Simulation summary

wollastonite-type calcium metagermanate / HSE06 hybrid DFT / net moment 0.00 μB/atom
vasilite (Pd16S7) / r2SCAN meta-GGA / net moment 0.00 μB/atom
Nb2OsH2 (space group #139) / r2SCAN meta-GGA / net moment 0.00 μB/atom
Tb3Au3Ga8 (space group #71) / r2SCAN meta-GGA (remark: 4f moments left out) / net moment 0.00 μB/atom